{"compound": "GeSi₇", "space_group": "R3, #146", "system": "neutral Ge_{Si} defect (site 2 of 3), 32-atom cell", "method": "DFT (PBEsol)", "electronic density of states near the Fermi level (within about 0.4 eV) [states/eV per atom]": 0.144}
{"compound": "α-Ta₂C", "space_group": "P3̄m1, #164", "method": "rSCAN", "electronic density of states near the Fermi level (within about 0.4 eV) [states/eV per atom]": 0.234}
{"compound": "Ca₂SnGe", "space_group": "Amm2, #38", "method": "r2SCAN meta-GGA", "electronic density of states near the Fermi level (within about 0.4 eV) [states/eV per atom]": 0.405}
{"compound": "WMo₂", "space_group": "C2/m, #12", "system": "Pb_{Mo} defect (next to 4 Mo and 4 W), 6.25% Pb", "method": "r2SCAN meta-GGA", "electronic density of states near the Fermi level (within about 0.4 eV) [states/eV per atom]": 0.526}
{"compound": "In3PSb2", "space_group": "P3m1", "method": "r2SCAN meta-GGA", "electronic density of states near the Fermi level (within about 0.4 eV) [states/eV per atom]": 0.042}
{"compound": "MoSi2-type Hf2Cu", "space_group": "I4/mmm", "system": "neutral H interstitial, under -0.8% of biaxial strain in the (001) plane, 27-atom cell", "method": "r2SCAN meta-GGA", "electronic density of states near the Fermi level (within about 0.4 eV) [states/eV per atom]": 0.497}
{"compound": "PtIn₂", "space_group": "Fm3̄m, #225", "system": "Sn_{In} defect, 1 in 16", "method": "DFT (PBEsol)", "electronic density of states near the Fermi level (within about 0.4 eV) [states/eV per atom]": 0.415}
{"compound": "IrNiAs", "space_group": "P4/nmm, #129", "system": "neutral As_{Ir} defect, 24-atom cell", "method": "DFT (PBEsol)", "electronic density of states near the Fermi level (within about 0.4 eV) [states/eV per atom]": 0.385}
{"compound": "WMo3Te8", "space_group": "Pm", "method": "WC", "electronic density of states near the Fermi level (within about 0.4 eV) [states/eV per atom]": 0.347}
{"compound": "NiAs-type NiSb", "method": "DFT (PBE)", "electronic density of states near the Fermi level (within about 0.4 eV) [states/eV per atom]": 0.520}
{"compound": "NbW₂CN₂", "space_group": "P6̄m2, #187", "system": "O_{N} defect, 1 in 8", "method": "DFT (PBEsol)", "electronic density of states near the Fermi level (within about 0.4 eV) [states/eV per atom]": 0.352}
{"compound": "NaTi2O3", "space_group": "P-3m1", "system": "F substituting for O (6-fold site), 16.7% F", "method": "DFT (PBE)", "electronic density of states near the Fermi level (within about 0.4 eV) [states/eV per atom]": 0.618}
{"compound": "CSi3", "space_group": "P-4m2", "system": "neutral Si-on-C antisite, 32-atom cell", "method": "GFN1-xTB (tight binding)", "electronic density of states near the Fermi level (within about 0.4 eV) [states/eV per atom]": 0.107}
{"compound": "Ti2CrMo3N6", "space_group": "P-31m", "method": "AM05", "electronic density of states near the Fermi level (within about 0.4 eV) [states/eV per atom]": 0.389}
{"compound": "Co2PtNi3Si6", "space_group": "Pm", "system": "Pd substituting for Ni (site 1 of 3), 8.33% Pd", "method": "r2SCAN meta-GGA", "electronic density of states near the Fermi level (within about 0.4 eV) [states/eV per atom]": 0.255}
{"compound": "TaNb₅N₆", "space_group": "Cm, #8", "system": "Bi_{Nb} defect (site 1 of 5), 1 in 15", "method": "DFT (PBEsol)", "electronic density of states near the Fermi level (within about 0.4 eV) [states/eV per atom]": 0.249}
{"compound": "ThRhAl", "space_group": "P31m, #157", "method": "r²SCAN+SOC", "electronic density of states near the Fermi level (within about 0.4 eV) [states/eV per atom]": 0.603}
{"compound": "Ta₂NbCr₃N₆", "space_group": "P31m, #157", "method": "r2SCAN meta-GGA", "electronic density of states near the Fermi level (within about 0.4 eV) [states/eV per atom]": 0.433, "spin polarization near E_F [%]": 2.54, "maximum atom-resolved spin moment [Bohr magnetons]": 2.234, "energy of mixing ΔE_mix (reference states: NbCrN₂ and TaCrN₂, both in space group P3m1) [meV atom⁻¹]": -2.663}
{"compound": "GeSiCSn", "space_group": "P3m1", "system": "neutral Ge-on-Sn antisite, 36-atom cell", "method": "AM05", "electronic density of states near the Fermi level (within about 0.4 eV) [states/eV per atom]": 0.099}
{"compound": "Hf3ZrN4", "space_group": "Cmmm", "system": "under +0.75% of biaxial strain in the (001) plane ({110} on the underlying cubic axes)", "method": "DFT (PBE)", "electronic density of states near the Fermi level (within about 0.4 eV) [states/eV per atom]": 0.295}
{"compound": "TiTaSi2", "space_group": "Immm", "system": "Zr substituting for Ti, 1 in 8", "method": "DFT (PBEsol)", "electronic density of states near the Fermi level (within about 0.4 eV) [states/eV per atom]": 0.498}
{"compound": "Ta₃Al₂SiC₅", "space_group": "P1, #1", "method": "revTPSS", "electronic density of states near the Fermi level (within about 0.4 eV) [states/eV per atom]": 0.331}
{"compound": "NbSi₂C₃", "space_group": "P3m1, #156", "system": "N_{C} defect (next to 1 Nb and 3 Si), 1 in 12", "method": "r2SCAN meta-GGA", "electronic density of states near the Fermi level (within about 0.4 eV) [states/eV per atom]": 0.328}
{"compound": "TaSi2", "space_group": "Fddd", "system": "Zr substituting for Ta, 25% Zr", "method": "DFT (PBE)", "electronic density of states near the Fermi level (within about 0.4 eV) [states/eV per atom]": 0.311}
{"compound": "Fe₃Co", "space_group": "R3̄m, #166", "system": "Ni_{Co} defect, 20% Ni", "method": "r2SCAN meta-GGA", "electronic density of states near the Fermi level (within about 0.4 eV) [states/eV per atom]": 0.467, "spin polarization near E_F [%]": -40.61, "net spin magnetisation per cell [Bohr magnetons]": 47.35, "maximum atom-resolved spin moment [Bohr magnetons]": 2.681}
{"compound": "SnGe₂C", "space_group": "R3m, #160", "method": "DFT (PBE)", "electronic density of states near the Fermi level (within about 0.4 eV) [states/eV per atom]": 0.076}
{"compound": "Fe6SnBi", "space_group": "P-6m2", "method": "r2SCAN meta-GGA", "electronic density of states near the Fermi level (within about 0.4 eV) [states/eV per atom]": 0.479, "spin polarization near E_F [%]": -28.54, "maximum atom-resolved spin moment [Bohr magnetons]": 2.686}
{"compound": "MoAl5", "space_group": "P6322", "method": "DFT (PBE)", "electronic density of states near the Fermi level (within about 0.4 eV) [states/eV per atom]": 0.210}
{"compound": "MgBi", "space_group": "P6̄m2, #187", "system": "In_{Bi} defect, under +1% of biaxial strain in the (0001) plane, 1 in 18", "method": "DFT (PBE)", "electronic density of states near the Fermi level (within about 0.4 eV) [states/eV per atom]": 0.503}
{"compound": "CdGa₂", "space_group": "P3̄m1, #164", "system": "Si_{Ga} defect, 1 in 18", "method": "DFT (PBE)", "remark": "doubtful", "electronic density of states near the Fermi level (within about 0.4 eV) [states/eV per atom]": 0.388}
{"compound": "NbWMoSi₆", "space_group": "I4mm, #107", "method": "BLYP", "electronic density of states near the Fermi level (within about 0.4 eV) [states/eV per atom]": 0.227}
{"compound": "GeSi₂C₂Sn", "space_group": "P3m1, #156", "system": "Sb_{Ge} defect, 1 in 9", "method": "r2SCAN meta-GGA", "electronic density of states near the Fermi level (within about 0.4 eV) [states/eV per atom]": 0.111}